Simulation summary

According to r2SCAN ΔSCF on r2SCAN+rVV10 geometries, an N atom (in C6H19AlN3; bonded to 2 C and Al) of reacted Al(NMe2)3 (turned into C6H19AlN3 (with H from the slab, on Hf and O)) on amorphous HfO2 bearing 6.7 OH groups per square nanometer (surface concentration Γ = 0.84 nm⁻²) (remark: its lab check passed, but had no case like this; one small patch, and a learned potential made the glass; other products may be lower) has a N 1s core-level binding energy (CLBE, from the surface's pre-adsorption vacuum level, aligned to one measured peak) of 403.21 eV.